Simulation summary

PBEsol gives the band of the antisymmetric deformation of SiH3 bonded to Si (2 modes per cell) at the reacting site after the step Si2H6(g) → Si2H5* + H* (at two bonded surface atoms (bare Si and bare Si)) on otherwise H-terminated Si(110) (simulation cell of 1.3 nm²) (remark: the product may have lower forms) an intensity-weighted average harmonic wavenumber of 887 1/cm.

rev-vdW-DF2 gives the band of the Ge-O stretch of OH bonded to Ge (2 modes per cell) at the reacting site before the step O-H* + Hf(NMe2)4 → O-Hf(NMe2)3* + HNMe2 on (2×1)-reconstructed Ge(100) surface with each dimer capped by one OH and one H and all OH on the same side of the row (simulation cell of 1.3 nm²) an intensity-weighted average harmonic wavenumber of 612 1/cm.